First-principles data

- Bi2Pt2O7 (bismuth platinate) [No. 227], point defect Cr_Pt, site fraction 1/8: DD-PBE0 theoretical widest gap in the density of states around EF 1.275 eV, theoretical E_gap (HOMO-LUMO) 0.000 eV, total magnetization of the cell 2 μ_B, largest on-site spin moment 2.534 μ_B
- In2K2IBr5 [No. 1]: SCAN+rVV10 (remark: doubtful: it includes the strain energy of another functional's geometry) formation energy -1.4 eV atom⁻¹